DFT results

- Li₃Sb₂Yb (P3̄m1): r²SCAN formation energy -0.89 eV/atom
- Ni₃Sn₄Y₂Zn (P4̄m2): r²SCAN formation energy -0.48 eV/atom
- Ba2YBi2 (Ibam): r2SCAN+rVV10 formation energy -1.00 eV/atom
- Al₃C₃Ta₂Ti₄ (C2/c): r²SCAN formation energy -0.76 eV/atom